Calculated properties

- amorphous SiO2 film surface with an areal OH density of 4.1/nm², reaction OH* + CF3COOH → O2CCF3* + H2O, A = 1.45 nm², P = 10 Pa: transition-state theory on optB88-vdW//r2SCAN+rVV10 (remark: not checked against measurements; one patch of a glass that a learned potential made; the slab has a lower form) kB T² d ln k_des/dT for the gaseous product at 250 °C 0.55 eV, log10[k_des(product) (s⁻¹)] at 250 °C 10.4
- amorphous Al2O3 film surface with an areal OH density of 7.2/nm², reaction OH* + EtOH → OEt* + H2O (EtOH = ethanol), A = 1.11 nm², P = 10 Pa: transition-state theory on r2SCAN+rVV10 (remark: not checked against measurements; one patch of a glass that a learned potential made; the slab has a lower form) kB T² d ln k_des/dT for the gaseous product at 250 °C 0.39 eV, log10 of the pre-exponential of the product desorption step in s⁻¹ at 250 °C 16.3, log10[k_des(product) (s⁻¹)] at 250 °C 12.6